First-principles data

Task: estimate the GGA-PBEsol result for orthorhombic ordered Cr2Ga0.5Al0.5B2 (Cmmm).
Answer: density of electronic states g(E) within roughly 0.2 eV on either side of the Fermi level 0.557 states/eV per atom

Task: estimate the GGA-PBEsol result for rhombohedral ordered Sn0.25Si0.25Ge0.5 (R3m) (under biaxial strain of +1% in the (10-10) plane).
Answer: density of electronic states g(E) within roughly 0.2 eV on either side of the Fermi level 0.066 states/eV per atom, total energy per atom referenced to zero strain 1.881 meV per atom and average in-plane stress (σxx + σyy)/2 (tensile > 0) 1.253 GPa

Task: estimate the GGA-PBEsol result for monoclinic Sn4InPdAu2 (P2/m) (under biaxial strain of -0.75% in the (001) plane).
Answer: density of electronic states g(E) within roughly 0.2 eV on either side of the Fermi level 0.414 states/eV per atom, total energy per atom referenced to zero strain 0.533 meV per atom and average in-plane stress (σxx + σyy)/2 (tensile > 0) -0.570 GPa

Task: estimate the r²SCAN+rVV10 result for a nanosheet of ZrNbS2Te2 (both in-plane lattice constants changed by -1.2%).
Answer: density of electronic states g(E) within roughly 0.2 eV on either side of the Fermi level 0.563 states/eV per atom

Task: estimate the r²SCAN result for SnSi2 (P6/mmm) (remark: doubtful: it relaxed to a cell whose proportions differ from the given one's by over 8%).
Answer: density of electronic states g(E) within roughly 0.2 eV on either side of the Fermi level 0.516 states/eV per atom, avg. Fermi velocity vF 10.41 10⁵ m/s and relative energy vs. the Cm polymorph 432.4 meV per atom

Q: What does GGA-PBEsol give for ZrNb3C4 (R-3m)?
A: The density of electronic states g(E) within roughly 0.2 eV on either side of the Fermi level is 0.335 states/eV per atom.

Task: estimate the GGA-PBE result for orthorhombic Nb2TaCN2 (Immm) (biaxially strained by +3% in the (001) plane, cell otherwise fixed).
Answer: density of electronic states g(E) within roughly 0.2 eV on either side of the Fermi level 0.478 states/eV per atom, total energy per atom referenced to zero strain 40.28 meV per atom and average in-plane stress (σxx + σyy)/2 (tensile > 0) 18.28 GPa

Task: estimate the RPBE result for tetragonal NiPtFe2 (P4/mmm).
Answer: density of electronic states g(E) within roughly 0.2 eV on either side of the Fermi level 0.664 states/eV per atom, avg. Fermi velocity vF 4.268 10⁵ m/s, spin polarisation near the Fermi level -51.63 % and maximum site-projected spin moment 2.874 Bohr magnetons

Task: estimate the DFT-LDA result for a nanosheet of NbCrTe4.
Answer: density of electronic states g(E) within roughly 0.2 eV on either side of the Fermi level 0.507 states/eV per atom, spin polarisation near the Fermi level -14.98 % and maximum site-projected spin moment 2.623 Bohr magnetons

Q: What does GGA-PBEsol give for orthorhombic ordered Zr0.5Ti0.5Sn (Pmn21) (under biaxial strain of -1.5% in the (010) plane) (remark: doubtful)?
A: The density of electronic states g(E) within roughly 0.2 eV on either side of the Fermi level is 0.381 states/eV per atom.

Q: What does r²SCAN give for PtNiGe3 (P3m1)?
A: The density of electronic states g(E) within roughly 0.2 eV on either side of the Fermi level is 0.462 states/eV per atom.

Task: estimate the DFT-LDA result for hexagonal Al2NiAg (P-6m2) (remark: doubtful).
Answer: density of electronic states g(E) within roughly 0.2 eV on either side of the Fermi level 0.338 states/eV per atom

Task: estimate the r²SCAN result for WVSe4 (P-6m2).
Answer: density of electronic states g(E) within roughly 0.2 eV on either side of the Fermi level 0.094 states/eV per atom, spin polarisation near the Fermi level -44.29 % and maximum site-projected spin moment 1.002 Bohr magnetons

Q: What does r²SCAN give for tetragonal RuHfCa2O6 (P4/mmm) (remark: doubtful)?
A: The density of electronic states g(E) within roughly 0.2 eV on either side of the Fermi level is 0.200 states/eV per atom, the spin polarisation near the Fermi level is -90.56 % and the maximum site-projected spin moment is 1.148 Bohr magnetons.

Task: estimate the r²SCAN+D4 result for Ag4CuAl5 (P-6m2) (+2.25% shear strain between [11-20] and [0001]).
Answer: density of electronic states g(E) within roughly 0.2 eV on either side of the Fermi level 0.239 states/eV per atom

Q: What does GGA-PBEsol give for cubic RuSi2 (Fm-3m) (fixed CoSi2 cell)?
A: The density of electronic states g(E) within roughly 0.2 eV on either side of the Fermi level is 0.590 states/eV per atom, the avg. Fermi velocity vF is 6.494 10⁵ m/s, the elastic stiffness coefficient c11 is 342.8 GPa, the elastic stiffness coefficient c12 is 376.8 GPa and the elastic stiffness coefficient c44 is -41.09 GPa.